We ran PBEsol on Nb2MgPbSr2O9 [P-3m1, No. 164] and found that its computed bandgap is 2.87 eV.
When hexagonal close-packed Ti (ε_[0001] = +1.5%, uniaxial) is calculated with EAM (force field), the total energy per atom referenced to zero strain is 1.633 meV per atom and the uniaxial normal stress (compression negative) is 1.913 GPa.
When alpha-Sn2P2O7 ((001) biaxial strain, ε = +3%) is calculated with PBE0@PBE, the computed minimum direct energy gap is 5.298 eV.
When Zn6K2O7 [P42/mnm, No. 136] ((001) biaxial strain, ε = -0.8%) is calculated with r2SCAN, the CBM effective mass is 0.27 m_e.
When VMnPb2O6 [Pmm2, No. 25] is calculated with PBEsol, the total magnetic moment per atom is 0.36 Bohr magnetons per atom.
We ran PBEsol on FeNi3 [R-3m, No. 166] and found that its ΔHf is -0.01 eV/atom.
We ran revPBE on a 2D slab of InBr and found that its VBM depth below vacuum is 5.11 eV.
We ran r2SCAN on T′-phase CuPr2O4 ((001) biaxial strain, ε = +1%) and found that its total magnetic moment per atom is 0.54 Bohr magnetons per atom.
When ZnSiO3 [C2/m, No. 12] (+3% [010] uniaxial strain, lateral dimensions fixed) is calculated with HSE06@PBE, the computed minimum direct energy gap is 4.440 eV.
When Ni4Tb3Ge4 [Immm, No. 71] is calculated with PBE, the ΔHf is -0.72 eV/atom.
When Sc4InN5 [C2/m] (-1.5% uniaxial strain along [010], other dimensions held) is calculated with PBEsol, the directionally averaged hole effective mass (harmonic mean) is 0.505 m_e, the total energy per atom referenced to zero strain is 3.446 meV per atom and the uniaxial normal stress (compression negative) is -6.548 GPa.
We ran MACE-MPA-0 (machine-learned potential) on Ti2SnPbO6 [P4/mmm, No. 123] and found that its softest optical mode frequency at q = 0 (negative if unstable) is -182.6 cm⁻¹.